Calculated properties

When an inhibitor layer of ethanol (bound by EtOH → C2H5O* + H*, opening a bond of the surface) on a-Si3N4 with 4.3 NH2/nm² and 4.3 NH/nm² (supercell area 1.16 nm², surface density 0.9 molecules per nm²) is calculated with r2SCAN+rVV10 (remark: one patch of a glass that a learned potential made; sensitive to the site; the slab has a lower form; this layer may not form), the mean interatomic distance of the O-Si bonds to the surface is 1.66 Å, the average Bader partial charge of the largest surface-bound fragment of a molecule is -0.86 e and the Δμz of the cell relative to the uninhibited surface, with z along the outward normal and positive meaning positive end outward is -0.03 e Å.
When a full inhibitor layer of methanesulfonic acid (bound by MeSO3H + OH* → CH3SO3* + H2O) on methyl-functionalized amorphous SiO2 (model of SiOCH) with 2.8 Si-CH3/nm² and 1.4 OH/nm² (supercell area 1.45 nm², surface density 0.7 molecules per nm²) is calculated with r2SCAN+rVV10 (remark: another form might fill its gaps; one patch of a glass that a learned potential made; the slab may have a lower form), the mean interatomic distance of the O-Si bonds to the surface is 1.66 Å, the average Bader partial charge of the largest surface-bound fragment of a molecule is -0.86 e and the Δμz of the cell relative to the uninhibited surface, with z along the outward normal and positive meaning positive end outward is 0.05 e Å.